First-principles data

ZrAgZnSn [Pmmm, no. 47]; r²SCAN; interband ε2 (3 eV) 14; interband ε2 (5 eV) 10
Zr2Zn3Al [Pmm2]; r²SCAN; unscreened plasma energy of free electrons 3.58 eV; least unscreened plasma energy over polarisations 3.09 eV; lowest plasmon 15.63 eV; sunlight absorbed by an opaque piece 49 %; daylight through a 10 nm film 28 %; width of hyperbolic range 0.00 eV
LaCuTe2 [P21/c, no. 14]; r2SCAN+rVV10 shifted to the HSE06 gap; refractive index at 589 nm (along b) 4.00; refractive index at 589 nm (perpendicular to the bc plane) 3.91; refractive index at 589 nm (along c) 4.31
Ru2SiB2 [I4/mmm, no. 139]; r²SCAN (remark: metallic, and in good metals electrons carry most of the heat); bulk over shear modulus 1.71; longitudinal sound speed 8.13 km/s; transverse sound speed 4.66 km/s; mean sound speed 5.18 km/s; Debye temperature 708 K; minimum lattice thermal conductivity 2.0 W/(m K)
ScCu2Ga2 [Immm]; r²SCAN; states at the Fermi level 0.33 per eV per atom
La3Ir3Zn2 [Cmcm]; r²SCAN; volume 22.1 Å³ per atom
CsLiCaCl4 [P21/m, no. 11]; r2SCAN+rVV10 shifted to the HSE06 gap; onset of direct absorption at 1 per μm 6.65 eV; computed onset above band gap 0.15 eV; onset of direct absorption at 10 per μm 7.34 eV; direct absorption at 589 nm 0.00 per μm; efficiency of an ideal solar cell 0.5 μm thick by direct absorption 0.0 %
Ti7Co6 [R-3m, no. 166]; r²SCAN; bulk modulus 161 GPa
K2PbNp3S8 [R3m]; r2SCAN+rVV10; hole mass (in the ab plane) 15 m_e; hole mass (along c) 27 m_e
Sr2Pt2Ga [Immm, no. 71]; r²SCAN; mean Bader charge (Sr) 1.34 e; mean Bader charge (Pt) -1.36 e; mean Bader charge (Ga) 0.05 e
BaLaMnO4 [I4mm, no. 107]; r2SCAN+U; shear modulus 52.1 GPa; Young's modulus 136 GPa; Poisson ratio 0.31; density 6.49 g/cm³; hydrostatic bulk modulus 114 GPa; universal anisotropy index 2.3
HfZrNi2Cu2Al2 [P-4m2, no. 115]; r²SCAN; reflectance (450 nm) 41 %; reflectance (550 nm) 40 %; reflectance (633 nm) 44 %; reflectance (650 nm) 45 %